DFT results

compound, symmetry, case, theory, conduction band minimum below the vacuum level [eV], experiment
potassium platinum telluride (K2PtTe2), Immm, "(011) face, top layer K, then Te, from the bulk band edges", HSE06, 2.36, -
hafnium oxide (HfO2), Pca2_1, "(110) face, top layer 2 O, then O, from the bulk band edges", r2SCAN, 1.38, HfO2 (phase not stated): electron affinity = 2.5 eV
(10-1) ClInS4Sb2 surface, C2/m, "top layer SCl, then Sb, from the bulk band edges", r²SCAN+rVV10, 4.24, -
(101) stannite-type Cu2FeGeSe4 surface, -, "top layer half a layer of Ge, then Se, from the bulk band edges", HSE06, 4.61, -
Pb2Cu(OH)4Cl2, P4mm, "(102) surface, ending in 2 H over Cl, from the bulk band edges", r²SCAN+rVV10, 4.10, -
barium bismuth oxide (Ba4Bi2O), I4mm, "(110) face, top layer half a layer of Ba, then Ba2Bi2O, from the bulk band edges", r²SCAN+rVV10, 1.44, -
(001) SSe surface, Fddd, "top layer Se, then 2 S, from the bulk band edges", r²SCAN+rVV10, 3.79, -
(210) ordered Ga0.25Al0.75P surface, P-43m, "top layer half a layer of GaAl, then 2 P, from the bulk band edges", HSE06, 3.64, -
(112) scheelite-type MoO4Sr surface, -, "top layer O, then O, from the bulk band edges", HSE06, 3.09, -
(100) perovskite F3KNi surface, -, "top layer NiF2, then KF, from the bulk band edges", HSE06, 1.66, -
Zn2WO4, C2/c, "(010) surface, ending in 2 O over 2 Zn, from the bulk band edges", HSE06, 4.03, -
(100) K2SnCl4·H2O surface, Pnma, "top layer 2 Cl, then H, Sn, HO and 2 K, from the bulk band edges", HSE06, 1.96, -
(001) CdCu2S2SiTe2 surface, C2, "top layer half a layer of Cd, then Te, from the bulk band edges", HSE06, 3.53, -
(100) BF4Rb surface, Pnma, "top layer F (out of 3 F), then B, 2 F (out of 3 F) and F, from the bulk band edges", r2SCAN, 1.14, -
RuGa3 intermetallic, P4_2/mnm, "(111) face, top layer Ga, then 2 Ga, from the bulk band edges", r2SCAN, 4.11, -
(010) H3KO8S2 surface, P2_1/c, "top layer 2 O, then half a layer of K and S, from the bulk band edges", HSE06, 0.71, -
calcium manganese nitride (Ca6MnN5), P6_3/mcm, "(10-11) face, top layer Ca, then N, N, Ca, Ca and Ca, from the bulk band edges", r2SCAN, 1.35, -
Zn2Sn2SbAs3, C2, "(001) surface, ending in half a plane of Sb over Zn, from the bulk band edges", r²SCAN+rVV10, 4.24, -
SbB2O4F, P32, "(10-10) surface, ending in O over SbF, from the bulk band edges", r2SCAN, 2.61, -
(010) orthorhombic N2SiZn surface, -, "top layer N, then ZnSi, from the bulk band edges", HSE06, 2.24, -
(11-20) Ag3AsSe3 surface, R3c, "top layer Ag, then AgSe, from the bulk band edges", r2SCAN, 3.80, -
strontium silver fluoride (Sr4AgF10), R-3m, "(01-15) face, top layer 5 F, then Sr4Ag, from the bulk band edges", r2SCAN, 6.08, -
(010) Bi2O2S surface, Pnnm, "top layer half a layer of S, then Bi, from the bulk band edges", r2SCAN, 4.45, -
zinc indium aluminum oxide (Zn3InAlO6), R3m, "(11-20) face, top layer Zn3InAlO6, then Zn3InAlO6, from the bulk band edges", r2SCAN, 4.17, -